Simulation summary

GGA-PBEsol gives Ti3GeO8 in Cm (+3% biaxial strain in the (100) plane) a length of lattice vector a of 10.05 Å, a unit cell dimension b of 3.857 Å, a c of 7.693 Å, a ρ_calc of 4.152 g/cm3, an average nearest-neighbor distance of 1.923 Å and a smallest first-neighbour distance of titanium of 1.932 Å.

GGA-PBE gives Gd1 Na1 O2 in I41/amd, #141 (remark: without LO-TO splitting) an ω_max(Γ) of 392 cm⁻¹.

MACE-MPA-0+D3(BJ) (machine-learned potential) gives La3Sc2N5 in C2/m (at 1.5 GPa) a cell volume per atom of 15.1 Å^3/atom.

vdW-DF-C09 gives Ga5P2As3 in I-4m2 (+1% uniaxial strain along [100]) an average electron effective mass of 0.04 m0.